Simulation summary

| compound | case | functional | remark | result |
|---|---|---|---|---|
| surface step CH3CH2C(O)CHCHCHCH* + O* → CH3CH2C(O)CHCHCHC* + OH* on the (0001) face of ruthenium | - | rev-vdW-DF2 | - | transition-state C–H bond length for the bond being broken 1.47 Å; dTS(H-O), forming bond 1.27 Å; modulus of the imaginary harmonic frequency of the transition structure on a rigid slab 1583 cm-1; net adsorbate charge at the transition state from Bader analysis -1.61 e; ZPVE correction to the forward barrier height -0.11 eV |
| the reaction Ir(acac)3* → Ir(CH3C(O)CC(CH3)O)(acac)2* + H* on Ir(111) precovered with 5.0 O per nm² | 1.61 nm² cell, acac: acetylacetonate | rev-vdW-DF2 | - | transition-state C–H bond length for the bond being broken 1.54 Å; modulus of the imaginary harmonic frequency of the transition structure on a rigid slab 821 cm-1; net adsorbate charge at the transition state from Bader analysis -0.33 e; ZPVE correction to the forward barrier height -0.18 eV |
| surface reaction CHCHCCHC_ads → CCHCCHC_ads + H_ads on single-crystal Rh(111) | - | rev-vdW-DF2 | - | transition-state C–H bond length for the bond being broken 1.63 Å; modulus of the imaginary harmonic frequency of the transition structure on a rigid slab 824 cm-1; net adsorbate charge at the transition state from Bader analysis -0.76 e; ZPVE correction to the forward barrier height -0.16 eV |
| the reaction CH2CHO* + O* → CHCHO* + OH* on Mo(321) | - | rev-vdW-DF2 | - | transition-state C–H bond length for the bond being broken 1.50 Å; dTS(H-O), forming bond 1.19 Å; modulus of the imaginary harmonic frequency of the transition structure on a rigid slab 1317 cm-1; net adsorbate charge at the transition state from Bader analysis -1.89 e; ZPVE correction to the forward barrier height -0.11 eV |
| reaction W(C6H6)2* + O* → W(cyclo[CCHCHCHCHCH])(C6H6)* + OH* on W(110) | - | rev-vdW-DF2 | - | transition-state C–H bond length for the bond being broken 1.45 Å; dTS(H-O), forming bond 1.18 Å; modulus of the imaginary harmonic frequency of the transition structure on a rigid slab 1314 cm-1; net adsorbate charge at the transition state from Bader analysis -1.62 e; ZPVE correction to the forward barrier height -0.12 eV |
| the reaction cyclo[C(CCH3)CCHCHCH]* → cyclo[C(CCH2)CCHCHCH]* + H* on Ni/Si-terminated NiSi(111) | - | rev-vdW-DF2 | - | transition-state C–H bond length for the bond being broken 1.57 Å; modulus of the imaginary harmonic frequency of the transition structure on a rigid slab 1097 cm-1; net adsorbate charge at the transition state from Bader analysis -2.27 e; ZPVE correction to the forward barrier height -0.16 eV |
| conversion of the ring species cyclo[CH2CH2CH2CH2CH]* to cyclo[CH2CH2CH2CHCH]* with release of H* onto Si/Ti-terminated Ti5Si3(0001) | - | rev-vdW-DF2 | the program warned about an electronic state | transition-state C–H bond length for the bond being broken 1.74 Å; modulus of the imaginary harmonic frequency of the transition structure on a rigid slab 547 cm-1; net adsorbate charge at the transition state from Bader analysis -1.09 e; ZPVE correction to the forward barrier height -0.19 eV |
| H transfer from Cu(acac)2* to the Cu(111) surface to give Cu(CH3C(O)CHC(CH2)O)(acac)* + H* | acac: acetylacetonate | rev-vdW-DF2 | - | transition-state C–H bond length for the bond being broken 1.68 Å; modulus of the imaginary harmonic frequency of the transition structure on a rigid slab 1031 cm-1; net adsorbate charge at the transition state from Bader analysis -0.99 e; ZPVE correction to the forward barrier height -0.18 eV |